DFT (r2SCAN) run on (100)-oriented gallium antimonide surface [I-4m2, tetragonal], 13.9 Å slab (remark: doubtful: it includes the strain energy of another functional's geometry) finished: γ_surf = 0.4 J/m²
r2SCAN+D3(BJ)-ATM run on (11-20)-oriented rubidium hexafluoroantimonate surface [R-3, rhombohedral], 15.5 Å slab finished: γ_surf = 0.2 J/m²
PET-MAD-S 1.6 (machine-learned potential) run on (11-20)-oriented ordered Al₀.₅Ga₀.₅N surface [P3m1, trigonal], 4.8 Å slab finished: γ_surf = 2.2 J/m²
DFT (PBEsol) run on Ni₂Fe [I4/mmm, tetragonal] finished: E_form = 0.0 eV/atom
DFT (PBEsol) run on (110)-oriented Al₂Hf₆CN surface [C2/m, monoclinic], 12.7 Å slab finished: average nearest-neighbor distance ⟨dNN⟩ = 2.319 Å, distance between the top and bottom atomic planes of the slab = 11.56 Å, minimum distance between any two atoms = 2.038 Å
SevenNet-l3i5 (machine-learned potential) run on ordered Sn₀.₅Ge₀.₅S₀.₅Se₀.₅ [R3m, rhombohedral], Snᵢ×, pure-element reservoirs, 28-atom supercell finished: formation enthalpy = 1.6 eV
DFT (PBEsol) run on (010)-oriented PdPtSi₂ surface [Pmc2₁, orthorhombic], 6.1 Å slab finished: DOS within ~0.2 eV of EF = 0.488 states/eV per atom
PBEsol0 run on Sc₃BiSe₂Te₂S₂, 2D sheet (remark: doubtful: it includes the strain energy of another functional's geometry) finished: mixing energy relative to isostructural BiSc₃Se₂Te₄ and BiSc₃Se₂S₄ sheets = 15.24 meV/atom
HSE06@PBE run on WMoSe4 [Pmma], sheet, 2 layers finished: VBM depth below vacuum = 5.2 eV
HSE06@PBE run on alumotantite (aluminum tantalate), (010) facet, 5.6 Å slab finished: computed Eg = 6.3 eV
PBE+D3(BJ) run on HgLiNa [P-6m2, hexagonal], In_Li, on 1 of 12 sublattice sites finished: DOS within ~0.4 eV of EF = 0.443 states/eV per atom
DFT (r2SCAN) run on (010)-oriented ordered Ga₀.₅Al₀.₅P surface [Pmc2₁, orthorhombic], 13.4 Å slab (remark: doubtful: it includes the strain energy of another functional's geometry) finished: γ_surf = 0.8 J/m²